Calculated properties

1. Y$_4$CNS$_2$ (P2/m): DFT-r2SCAN per-atom electron population of the occupied S(3p) states 4.7, E$_F$-referenced center of mass of the occupied S 3p partial DOS -4.84 eV
2. C4H4N2 (P21/c): r2SCAN+rVV10 per-atom electron population of the occupied C(2p) states 2.8, normalized first moment of the occupied C 2p projected density of states about the VBM -5.58 eV, per-atom electron population of the occupied H(1s) states 0.7, normalized first moment of the occupied H 1s projected density of states about the VBM -6.30 eV, per-atom electron population of the occupied N(2p) states 3.6, normalized first moment of the occupied N 2p projected density of states about the VBM -4.08 eV
3. Ta$_2$C (tantalum hemicarbide) (Pnma): DFT-r2SCAN per-atom electron population of the occupied Ta(5d) states 3.8, E$_F$-referenced center of mass of the occupied Ta 5d partial DOS -2.96 eV, per-atom electron population of the occupied C(2p) states 3.3, E$_F$-referenced center of mass of the occupied C 2p partial DOS -4.72 eV
4. La$_3$AgIn$_2$ (P$\bar{3}$m1): DFT-r2SCAN per-atom electron population of the occupied La(5d) states 2.1, E$_F$-referenced center of mass of the occupied La 5d partial DOS -1.67 eV, per-atom electron population of the occupied La(4f) states 0.1, E$_F$-referenced center of mass of the occupied La 4f partial DOS -1.05 eV, per-atom electron population of the occupied Ag(4d) states 9.8, E$_F$-referenced center of mass of the occupied Ag 4d partial DOS -4.74 eV
5. Mn$_2$Pt$_9$Sn (P4/mmm): DFT-r2SCAN per-atom electron population of the occupied Sn(5p) states 2.5, E$_F$-referenced center of mass of the occupied Sn 5p partial DOS -5.30 eV
6. NiAs-type aluminum phosphide (P6$_3$/mmc): DFT-r2SCAN per-atom electron population of the occupied Al(3p) states 1.8, per-atom electron population of the occupied P(3p) states 3.9, E$_F$-referenced center of mass of the occupied P 3p partial DOS -3.19 eV
7. NaLi$_3$U$_2$Se$_6$ (C2/m): DFT-r2SCAN per-atom electron population of the occupied U(6d) states 2.4, per-atom electron population of the occupied U(5f) states 2.9, E$_F$-referenced center of mass of the occupied U 5f partial DOS -1.10 eV, per-atom electron population of the occupied Se(4p) states 4.7, E$_F$-referenced center of mass of the occupied Se 4p partial DOS -2.72 eV
8. Cs$_2$RbAgCl$_4$ (Cmcm): r2SCAN+rVV10 per-atom electron population of the occupied Cl(3p) states 5.8, normalized first moment of the occupied Cl 3p projected density of states about the VBM -1.32 eV